## V6FeIr (Pm-3), neutral Ir-on-Fe antisite, 32-atom cell
r2SCAN meta-GGA results
D(E) averaged from about 0.4 eV below to about 0.4 eV above EF: 0.689 states/eV per atom

## HfRh6Si4 (No. 187), substitutional Ru impurity at the Rh site (Ru_Rh) (5-fold site), on 1 of 18 sublattice sites
r2SCAN meta-GGA results
substitution energy: 0.58 eV

## Ca4AuZn (No. 123), (101) slab, 10.5 Å slab
DFT (PBEsol) results
surface formation energy: 0.85 J/m^2

## Cu8Ti2Pt (No. 12)
PET-OMat-S (machine-learned potential) results
polycrystalline transverse sound velocity: 2.303 km s⁻¹
elastic-constant Debye temperature TD: 327.7 K

## SnSi11 (No. 21), neutral antisite Sn on the Si sublattice (Sn_Si) (site 5 of 5), 24-atom supercell
HSE06 hybrid DFT results
theoretical widest gap in the density of states around EF: 0.818 eV
theoretical electronic gap between occupied and empty levels: 0.818 eV

## Ca4LaSe5, (001)-oriented slab, approximately 15 Å thick, {100} in cubic notation, with strontium replacing the outermost calcium
SG4 results
vacuum work function: 2.22 eV

## MgZr3Ni8 (No. 8), neutral Zr vacancy (V_Zr) (next to 3 Mg, 12 Ni and 1 Zr), 36-atom supercell
r2SCAN meta-GGA results
D(E) averaged from about 0.4 eV below to about 0.4 eV above EF: 0.773 states/eV per atom

## RbMnAs (No. 129), neutral Rb vacancy (V_Rb), 24-atom supercell, referenced to the pure elements
r2SCAN meta-GGA results
remark: doubtful: it includes the strain energy of another functional's geometry
defect formation enthalpy ΔHf: 1.23 eV

## Mg5ZnGeO8 (No. 71)
DFT (PBEsol) results
K0: 148 GPa

## WPt5 (No. 155), neutral Pt vacancy (V_Pt) (next to 9 Pt and 3 W), in the tungsten-rich limit, using a cell of 24 atoms
HSE06 hybrid DFT results
remark: doubtful: it includes the strain energy of another functional's geometry
defect formation enthalpy ΔHf: 1.39 eV

## chromium diphosphide (CrP2) (No. 12)
HSE06 hybrid DFT results
D(E) averaged from about 0.2 eV below to about 0.2 eV above EF: 0.118 states/eV per atom

## Ta2Pd4Ag2Hg (No. 8)
mBEEF results
D(E) averaged from about 0.4 eV below to about 0.4 eV above EF: 0.459 states/eV per atom

## BaCrP2O7 (No. 2), substitutional Ga impurity at the Cr site (Ga_Cr), on 1 of 4 sublattice sites
LDA+U results
net spin magnetic moment per cell: 13 Bohr magnetons
highest spin moment of any atom: 3.782 Bohr magnetons

## Hf4AlC2Te (No. 187), neutral Hf vacancy (V_Hf) (site 1 of 2), 32-atom supercell
HSE06 hybrid DFT results
D(E) averaged from about 0.4 eV below to about 0.4 eV above EF: 0.249 states/eV per atom

## ZrNi5Si (No. 123), neutral native Si interstitial (Si_i), 28-atom supercell, referenced to the pure elements
WC results
remark: doubtful: it includes the strain energy of another functional's geometry
defect formation enthalpy ΔHf: -0.99 eV

## KCd4As3 (No. 166), substitutional Se impurity at the As site (Se_As) (8-fold site), on 1 of 12 sublattice sites
r2SCAN meta-GGA results
D(E) averaged from about 0.4 eV below to about 0.4 eV above EF: 0.116 states/eV per atom